YCuO2 (P2/c) by r²SCAN → mean O 1s core-level shift due to screening 1.40 eV
Ba2AuInO4 (P4/mmm, #123) by r²SCAN → mean O 1s core-level shift due to screening 1.25 eV
Li9Al10O19 (R3, #146), element: O by r²SCAN → mean O 1s core-level shift due to screening 2.59 eV
Li4Al3NbO8 (P3m1, #156) by r²SCAN → mean O 1s core-level shift due to screening 2.18 eV
Ba2BiCdO6 (R-3, #148), element: O by r²SCAN → mean O 1s core-level shift due to screening 0.10 eV
Ba8Fe7GaSi4O28 (P1, #1) by r²SCAN → mean O 1s core-level shift due to screening 1.72 eV
LuCuO2 (P4_2/mmc, #131) by r²SCAN → mean O 1s core-level shift due to screening 1.65 eV